crystal & space group & case & method & result \\
\hline
orthorhombic Ti-Ir-Cu compound TiIrCu & Cmcm, no. 63 & at 7.5 gigapascals & PBEsol & longest distance from Cu to its first shell of neighbours 3.082 Å; change in volume -3.488 % \\
monoclinic GeCu$_2$O$_4$ & C2/c, no. 15 & +2.4% [100] uniaxial strain & HSE06 & longest distance from Cu to its first shell of neighbours 1.958 Å; mean transverse strain -1.440 % \\